Computed values

Calculations on the titanium-zirconium pair (TiHf–ZrHf) in polar orthorhombic HfO2 [Pca21] (charge +1, spin 1/2, about C1 symmetry, nucleus: Ti with 7 O at 1.88 to 2.27 Å, part of the defect, 2.15 Å from the atom with the most spin) with r²SCAN on HSE06 geometries (remark: a lower, rearranged state exists; the electron may be partly the host's own) yield a net unpaired spin inside the atomic Voronoi polyhedron of -0.032 electrons.

With r²SCAN on HSE06 geometries, we obtain for the aluminum-fluorine pair (Al_Si–F_i) in 4H-SiC (4H polytype, charge -1, spin 1/2, on the hexagonal site of Si, about C1 symmetry, nucleus: Si with 1 F at 1.83 Å and 4 C at 1.90 to 1.93 Å, 1.9 Å from the atom with the most spin) (remark: this charge is never the stable one) a net unpaired spin inside the atomic Voronoi polyhedron of -0.009 electrons.